{"formula": "bare Cu(111)", "case": "reaction Hf(NMe2)4 → C8H23HfN4* + H* (by C-H scission; Hf(NMe2)4 = tetrakis(dimethylamido)hafnium) at a full inhibitor layer of 2,2,6,6-tetramethyl-3,5-heptanedione (enol) (bound by Hthd → C11H19O2* + ½ H2; 1.3 per nm²), less one molecule per cell,, 1.48 nm² cell", "xc": "rev-vdW-DF2//r2SCAN+rVV10", "remark": "not checked against measurements", "transition-state energy relative to the separated reactants [eV]": -0.53, "reaction barrier from the adsorbed state [eV]": 0.92, "energy change of reaction from isolated reactants to adsorbed products [eV]": -0.97}
{"formula": "amorphous LaAlO3", "case": "reaction La-O + NH3 → La-NH2 + H-O of one molecule with one La-O bond, at one 2.28 Å bond picked for a low transition state, with the attacked La bonded to 6 O, and the leaving O to 3 La at angles of 103° and 114° to the bond", "xc": "rev-vdW-DF2 on r2SCAN+rVV10 geometries", "remark": "barely checked against measurements; a learned potential made the glass; other bonds change too; probably about 0.2 eV too low, to judge by coupled cluster on molecules; the search is unsure in glasses with a metal; the attacked bond doesn't fully break", "E(TS) − E(free molecule) − E(empty glass) [eV]": -0.16, "activation energy Ea from the lowest-energy pre-reaction state at the bond [eV]": 0.56}
{"formula": "amorphous TiO2 with 4.1 OH per nm²", "case": "reaction [C4H10O3P]H* + HfCl4 → [C4H10O3P]HfCl3* + HCl at a full inhibitor layer of butylphosphonic acid (bound by BuPO3H2 + OH* → PC4H10O3* + H2O; 3.4 per nm²), 1.46 nm² cell", "xc": "optB88-vdW//r2SCAN+rVV10", "remark": "not checked against measurements; an unconfirmed saddle; one patch of a glass that a learned potential made", "transition-state energy relative to the separated reactants [eV]": -0.75, "reaction barrier from the adsorbed state [eV]": 0.82}
{"formula": "amorphous Si3N4 surface with 4.3 NH2 nm⁻² and 4.3 NH nm⁻²", "case": "reaction N-H* + HfCl4 → N-HfCl3* + HCl at a full inhibitor layer of 1,2-ethanedithiol (bound by ethanedithiol + NH2* → C2H5S2* + NH3; 3.4 per nm²), less one molecule per cell,, 1.16 nm² of surface per supercell", "xc": "r2SCAN+rVV10", "remark": "not checked against measurements; a lower path may exist; an unconfirmed saddle; its edge-sharing tetrahedra may be unusually reactive; one patch of a glass that a learned potential made; the reference layer relaxed to a lower form; the slab has a lower form", "transition-state energy relative to the separated reactants [eV]": 0.39, "reaction barrier from the adsorbed state [eV]": 1.63, "TS energy on the inhibited surface relative to that on the uninhibited surface, each at its best site [eV]": 1.68}
{"formula": "amorphous SiO2 with 4.1 OH/nm²", "case": "reaction Ru(tmm)(CO)3 → Ru(tmm)(CO)2* + CO (Ru(tmm)(CO)3 = tricarbonyl(trimethylenemethane)ruthenium) at a full inhibitor layer of (dimethylamino)trimethylsilane (bound by SiMe3(NMe2) + H* → SiC3H9* + C2H7N; 2.8 per nm²), 1.45 nm² of surface per supercell", "xc": "rev-vdW-DF2//r2SCAN+rVV10", "remark": "not checked against measurements; from a constrained structure, not a true saddle; one patch of a glass that a learned potential made; the slab has a lower form", "transition-state energy relative to the separated reactants [eV]": 3.12, "reaction barrier from the adsorbed state [eV]": 3.58, "TS energy on the inhibited surface relative to that on the uninhibited surface, each at its best site [eV]": 2.03}
{"formula": "amorphous HfO2 with 6.7 OH/nm²", "case": "reaction O-[C3H9Si]* + MoO2Cl2 → O-MoOCl2(O[C3H9Si])* at a full inhibitor layer of (dimethylamino)trimethylsilane (bound by SiMe3(NMe2) + H* → SiC3H9* + C2H7N; 2.5 per nm²), less one molecule per cell,, 1.19 nm² of surface per supercell", "xc": "optB88-vdW//r2SCAN+rVV10", "remark": "not checked against measurements; one patch of a glass that a learned potential made", "transition-state energy relative to the separated reactants [eV]": 0.53, "reaction barrier from the adsorbed state [eV]": 2.00, "energy change of reaction from isolated reactants to adsorbed products [eV]": -1.43}
{"formula": "bare W(110)", "case": "reaction Hf(NEtMe)4 → C12H31HfN4* + H* (by C-H scission; Hf(NEtMe)4 = tetrakis(ethylmethylamido)hafnium) at a full inhibitor layer of butylphosphonic acid (bound by BuPO3H2 → PC4H10O3* + ½ H2; 5.4 per nm²), 1.48 nm² cell", "xc": "optB88-vdW//r2SCAN+rVV10", "remark": "not checked against measurements; from a constrained structure, not a true saddle", "transition-state energy relative to the separated reactants [eV]": 7.25, "reaction barrier from the adsorbed state [eV]": 8.24, "TS energy on the inhibited surface relative to that on the uninhibited surface, each at its best site [eV]": 9.97}
{"formula": "CH2-bridged OSG (SiCOH) with CH2 at 25% of the bridging sites (modeled as Si32C16O48H32)", "case": "reaction Si-C + H2 → Si-H + H-C of one molecule with one Si-C bond, single site chosen for a low-energy transition state: bond length 1.88 Å, Si under attack with 1 O and 3 C neighbors, departing C with 2 H and 2 Si neighbors and angles to the bond of 107°, 108° and 117°", "xc": "PBE0-D3(BJ) on r2SCAN+rVV10 geometries", "remark": "barely checked against measurements; the glass is a bond-switching model; other bonds change too; probably about 0.2 eV too low, to judge by coupled cluster on molecules", "E(TS) − E(free molecule) − E(empty glass) [eV]": 2.59, "activation energy Ea from the lowest-energy pre-reaction state at the bond [eV]": 2.60}
{"formula": "amorphous Al2O3 with 7.2 OH/nm²", "case": "reaction O-H* + MoCp2H2 → O-MoH2(C5H5)* + CpH (MoCp2H2 = bis(cyclopentadienyl)dihydridomolybdenum) at a full inhibitor layer of bis(dimethylamino)dimethylsilane (bound by SiMe2(NMe2)2 + H* → SiC4H12N* + C2H7N; 1.8 per nm²), 1.11 nm² of surface per supercell", "xc": "optB88-vdW//r2SCAN+rVV10", "remark": "not checked against measurements; one patch of a glass that a learned potential made; the slab has a lower form", "transition-state energy relative to the separated reactants [eV]": 1.69, "reaction barrier from the adsorbed state [eV]": 2.47, "TS energy on the inhibited surface relative to that on the uninhibited surface, each at its best site [eV]": 1.37, "energy change of reaction from isolated reactants to adsorbed products [eV]": 0.76, "E(separated products) − E(separated reactants) [eV]": 1.07}
{"formula": "rebonded SB steps on clean Si(001)-(2×1)", "case": "reaction GeH4(g) → GeH3* + H* (dissociative adsorption) at two neighbouring rebonded atoms at a step's foot (bare Si and bare Si), slab model with a 4.73 nm² lateral cell", "xc": "RPBE//r2SCAN+rVV10", "remark": "r2SCAN+rVV10 missed its lab check on barriers; the steps were kept buckled, though a level form with spins is lower in some methods", "transition-state energy relative to the separated reactants [eV]": 0.07}
{"formula": "bare TiN(100) surface", "case": "reaction Ru(EtCp)(dmpd) → C14H19Ru* + H* (by C-H scission, with the H going to the surface's N; Ru(EtCp)(dmpd) = (2,4-dimethylpentadienyl)(ethylcyclopentadienyl)ruthenium), 1.16 nm² of surface per supercell", "xc": "RPBE//r2SCAN+rVV10", "remark": "r2SCAN+rVV10 missed its lab check on barriers", "transition-state energy relative to the separated reactants [eV]": 1.68}
{"formula": "SiOCN glass (H atomic fraction 11%, model stoichiometry Si40O40N18C10H14)", "case": "reaction Si-N + HCl → Si-Cl + H-N of one molecule with one Si-N bond, one 1.72 Å bond picked for low TS energy, with 1 O and 3 N on the attacked Si and 1 H and 2 Si on the leaving N, whose other bonds make 116° and 116° with the reacting bond", "xc": "r2SCAN on r2SCAN+rVV10 geometries", "remark": "barely checked against measurements; the glass is a bond-switching model; probably about 0.2 eV too low, to judge by coupled cluster on molecules; the highest of 2 saddles; the attacked bond doesn't fully break", "E(TS) − E(free molecule) − E(empty glass) [eV]": -0.22, "activation energy Ea from the lowest-energy pre-reaction state at the bond [eV]": 0.07}
{"formula": "bare ruthenium(0001)", "case": "reaction RuO4 → RuO3* + O* at a full inhibitor layer of trichloro(propyl)silane (bound by Si(nPr)Cl3 → SiC3H7Cl* + 2 Cl*; 1.3 per nm²), less one molecule per cell,, 1.57 nm² of surface per supercell", "xc": "rev-vdW-DF2//r2SCAN+rVV10", "remark": "not checked against measurements; from a constrained structure, not a true saddle; its electronic state is in doubt", "transition-state energy relative to the separated reactants [eV]": -4.67, "TS energy on the inhibited surface relative to that on the uninhibited surface, each at its best site [eV]": -0.13}
{"formula": "glassy ZrSiO4", "case": "reaction Zr-O + H2O → Zr-OH + H-O of one molecule with one Zr-O bond, one 2.02 Å bond screened for low product energy, nearest neighbours 6 O for the attacked Zr and 3 Zr for the leaving O, whose remaining bonds lie 92° and 159° from this one", "xc": "rev-vdW-DF2 on r2SCAN+rVV10 geometries", "remark": "barely checked against measurements; a learned potential made the glass; other bonds change too; probably about 0.2 eV too low, to judge by coupled cluster on molecules; the search is unsure in glasses with a metal; the attacked bond doesn't fully break; a higher saddle may lie on the way", "E(TS) − E(free molecule) − E(empty glass) [eV]": 0.96}
{"formula": "amorphous Ta2O5 with 4.7 OH/nm²", "case": "reaction [C5H7O2]* + HfCl4 → Cl* + [C5H7O2]HfCl3* at a full inhibitor layer of acetylacetone (enol) (bound by Hacac + OH* → C5H7O2* + H2O; 3.1 per nm²), 1.27 nm² of surface per supercell", "xc": "r2SCAN+rVV10", "remark": "not checked against measurements; from a constrained structure, not a true saddle; one patch of a glass that a learned potential made; the slab has a lower form; the top may be a constrained point on the way into the layer", "transition-state energy relative to the separated reactants [eV]": -0.69}
{"formula": "methyl-terminated OSG (SiCOH) with Me/Si = 1.0 (Si22C22O33H66 cell)", "case": "reaction Si-O + HBr → Si-Br + H-O of one molecule with one Si-O bond, one representative site, d(Si–O) = 1.63 Å, ∠Si–O–Si = 133°, attacked Si bound to 3 O + 1 C, leaving O to 2 Si", "xc": "r2SCAN+rVV10", "remark": "barely checked against measurements; the glass is a bond-switching model; probably about 0.2 eV too low, to judge by coupled cluster on molecules", "E(TS) − E(free molecule) − E(empty glass) [eV]": 1.21, "activation energy Ea from the lowest-energy pre-reaction state at the bond [eV]": 1.18}
{"formula": "Cu2O(100) surface bearing 5.6 bridging OH groups per nm², representing the native oxide of copper", "case": "reaction [C4H9O3P]H* + Ru(EtCp)2 → [C4H9O3P]Ru(EtCp)* + EtCpH (Ru(EtCp)2 = bis(ethylcyclopentadienyl)ruthenium) at a full inhibitor layer of butylphosphonic acid (bound by BuPO3H2 + OH* → PC4H10O3* + H2O; 5.6 per nm²), less one molecule per cell,, 1.43 nm² of surface per supercell", "xc": "HSE06-D3(BJ)//r2SCAN+rVV10", "remark": "not checked against measurements; from a constrained structure, not a true saddle; the reference layer relaxed to a lower form", "transition-state energy relative to the separated reactants [eV]": 4.80, "reaction barrier from the adsorbed state [eV]": 5.51}
{"formula": "amorphous InGaZnO4 with 6.9 OH/nm²", "case": "reaction HfCl4 → HfCl3* + Cl* at a full inhibitor layer of butanethiol (bound by BuSH + OH* → C4H9S* + H2O; 5.2 per nm²), less one molecule per cell,, 1.16 nm² of surface per supercell", "xc": "rev-vdW-DF2//r2SCAN+rVV10", "remark": "not checked against measurements; from a constrained structure, not a true saddle; one patch of a glass that a learned potential made; the slab has a lower form; the top may be a constrained point on the way into the layer", "transition-state energy relative to the separated reactants [eV]": -0.18, "TS energy on the inhibited surface relative to that on the uninhibited surface, each at its best site [eV]": 1.33}
{"formula": "disordered RuO2 layer on Ru(0001), with 3.8 OH per nm² (a model of ruthenium's native oxide)", "case": "reaction O-[C3H9Si]* + MoCl5 → O-MoCl4* + [C3H9Si]Cl at a full inhibitor layer of (dimethylamino)trimethylsilane (bound by SiMe3(NMe2) + H* → SiC3H9* + C2H7N; 2.5 per nm²), 1.57 nm² of surface per supercell", "xc": "rev-vdW-DF2//r2SCAN+rVV10", "remark": "not checked against measurements; from a constrained structure, not a true saddle; its electronic state is in doubt; one patch of a glass that a learned potential made; other bonds change too", "transition-state energy relative to the separated reactants [eV]": 1.51, "reaction barrier from the adsorbed state [eV]": 2.11}
{"formula": "amorphous AlN", "case": "reaction Al-N + H2 → Al-H + H-N of one molecule with one Al-N bond, at one 1.97 Å bond picked as typical, with the attacked Al bonded to 4 N, and the leaving N to 4 Al at angles of 89°, 107° and 112° to the bond", "xc": "rev-vdW-DF2 on r2SCAN+rVV10 geometries", "remark": "barely checked against measurements; a learned potential made the glass; other bonds change too; probably about 0.2 eV too low, to judge by coupled cluster on molecules; the search is unsure in glasses with a metal; leaves out any barrier to the bond's final parting", "E(TS) − E(free molecule) − E(empty glass) [eV]": 2.55, "activation energy Ea from the lowest-energy pre-reaction state at the bond [eV]": 1.27}
{"formula": "bare Mo(110)", "case": "reaction MoO2Cl2 → MoOCl2* + O* at a full inhibitor layer of hexafluoroacetylacetone (enol) (bound by Hhfac → C5HO2F6* + ½ H2; 2.6 per nm²), 1.54 nm² cell", "xc": "r2SCAN+rVV10", "remark": "not checked against measurements; other bonds change too; the inhibitors move aside, over an unknown barrier; the top may be a constrained point on the way into the layer", "transition-state energy relative to the separated reactants [eV]": 0.52, "TS energy on the inhibited surface relative to that on the uninhibited surface, each at its best site [eV]": 5.68}
{"formula": "bare cobalt(0001)", "case": "reaction MoCl5 → MoCl4* + Cl* at a full inhibitor layer of aniline (bound by aniline → C6H6N* + ½ H2; 2.0 per nm²), less one molecule per cell,, 1.47 nm² of surface per supercell", "xc": "rev-vdW-DF2//r2SCAN+rVV10", "remark": "not checked against measurements; an unconfirmed saddle", "transition-state energy relative to the separated reactants [eV]": -4.22}
{"formula": "Si30B8O72 glass (a borosilicate with cation ratio B:Si = 4:15)", "case": "reaction B-O + H2O → B-OH + H-O of one molecule with one B-O bond, one bond selected for low E_product, r = 1.37 Å, θ(B–O–B) = 130°, nearest neighbors of attacked B: 3 O, of leaving O: 2 B", "xc": "r2SCAN+rVV10", "remark": "barely checked against measurements; the glass is a bond-switching model; probably about 0.2 eV too low, to judge by coupled cluster on molecules", "E(TS) − E(free molecule) − E(empty glass) [eV]": 0.45, "activation energy Ea from the lowest-energy pre-reaction state at the bond [eV]": 0.93}
{"formula": "amorphous SiOₓ with x = 1.75 (modelled as Si40O70)", "case": "reaction Si-O + NH3 → Si-NH2 + H-O of one molecule with one Si-O bond, at one 1.63 Å bond picked as typical, with the attacked Si bonded to 3 O and 1 Si, and the leaving O to 2 Si at an angle of 147° to the bond", "xc": "PBE0-D3(BJ) on r2SCAN+rVV10 geometries", "remark": "barely checked against measurements; the glass is a bond-switching model; probably about 0.2 eV too low, to judge by coupled cluster on molecules; the attacked bond doesn't fully break", "E(TS) − E(free molecule) − E(empty glass) [eV]": 1.95}
{"formula": "glassy SrTiO3", "case": "reaction Ti-O + H2O → Ti-OH + H-O of one molecule with one Ti-O bond, attack on Ti in one TiO5 unit, breaking a representative 1.83 Å bond to O with 2 Ti and 2 Sr neighbors at 90°, 94° and 129° to that bond", "xc": "rev-vdW-DF2 on r2SCAN+rVV10 geometries", "remark": "barely checked against measurements; a learned potential made the glass; other bonds change too; probably about 0.2 eV too low, to judge by coupled cluster on molecules; the search is unsure in glasses with a metal; the attacked bond doesn't fully break", "E(TS) − E(free molecule) − E(empty glass) [eV]": 0.90}
{"formula": "phosphosilicate glass with one P to eight Si (modelled as Si32P4O74)", "case": "reaction P-O + HCl → P-Cl + H-O of one molecule with one P-O bond, lowest found in a search over such bonds", "xc": "rev-vdW-DF2 on r2SCAN+rVV10 geometries", "remark": "barely checked against measurements; the glass is a bond-switching model; probably about 0.2 eV too low, to judge by coupled cluster on molecules; a higher saddle may lie on the way", "E(TS) − E(free molecule) − E(empty glass) [eV]": 1.21}
{"formula": "BPSG (Si28B6P4O75 model, Si:B:P = 14:3:2)", "case": "reaction P-O + H2 → P-H + H-O of one molecule with one P-O bond, one site selected for a low-lying product, d(P–O) = 1.57 Å, ∠P–O–Si = 163°, attacked P with 4 O neighbors, leaving O with 1 P and 1 Si", "xc": "r2SCAN+rVV10", "remark": "barely checked against measurements; the glass is a bond-switching model; probably about 0.2 eV too low, to judge by coupled cluster on molecules; the highest of 2 saddles; the H passes by way of another atom; a higher saddle may lie on the way", "E(TS) − E(free molecule) − E(empty glass) [eV]": 2.16, "activation energy Ea from the lowest-energy pre-reaction state at the bond [eV]": 2.26}
{"formula": "bare C54-TiSi2(001)", "case": "reaction HfCl4 → HfCl3* + Cl* at a full inhibitor layer of butylphosphonic acid (bound by BuPO3H2 → PC4H10O3* + H*; 3.8 per nm²), less one molecule per cell,, 1.57 nm² cell", "xc": "r2SCAN+rVV10", "remark": "not checked against measurements; an unconfirmed saddle; other bonds change too; the slab has a lower form", "transition-state energy relative to the separated reactants [eV]": -1.54, "reaction barrier from the adsorbed state [eV]": 0.40, "TS energy on the inhibited surface relative to that on the uninhibited surface, each at its best site [eV]": 1.85}
{"formula": "glassy MgSiO3", "case": "reaction Mg-O + H2O → Mg-OH + H-O of one molecule with one Mg-O bond, one typical site: 1.99 Å bond, attacked Mg with 5 O neighbors, leaving O with 1 Si and 2 Mg neighbors, angles to the bond 121° and 145°", "xc": "r2SCAN+rVV10", "remark": "barely checked against measurements; a learned potential made the glass; other bonds change too; probably about 0.2 eV too low, to judge by coupled cluster on molecules; the search is unsure in glasses with a metal; the attacked bond doesn't fully break; the product is barely a minimum", "E(TS) − E(free molecule) − E(empty glass) [eV]": 0.43}
{"formula": "hydrogenated amorphous silicon carbonitride (SiCN:H) with 39% H (modelled as Si36N22C28H54)", "case": "reaction Si-H + HCl → Si-Cl + H2 of one molecule with one Si-H bond, at one 1.5 Å bond picked for a low transition state, with the attacked Si bonded to 1 H, 2 N and 1 C, and the leaving H to 1 Si", "xc": "r2SCAN+rVV10", "remark": "barely checked against measurements; the glass is a bond-switching model; probably about 0.2 eV too low, to judge by coupled cluster on molecules", "E(TS) − E(free molecule) − E(empty glass) [eV]": 0.56, "activation energy Ea from the lowest-energy pre-reaction state at the bond [eV]": 0.27}
{"formula": "a-SiO2 (1 OH per 6 Si, Si36O75H6 supercell)", "case": "reaction Si-OH + HF → Si-F + H2O of one molecule with one Si-OH bond, one representative site: d(Si–O) = 1.61 Å, ∠Si–O–H = 127°, attacked Si neighbors 4 O, leaving O neighbors 1 H + 1 Si", "xc": "r2SCAN on r2SCAN+rVV10 geometries", "remark": "barely checked against measurements; the glass is a bond-switching model; probably about 0.2 eV too low, to judge by coupled cluster on molecules; the highest of 2 saddles", "E(TS) − E(free molecule) − E(empty glass) [eV]": 0.74, "activation energy Ea from the lowest-energy pre-reaction state at the bond [eV]": 1.15}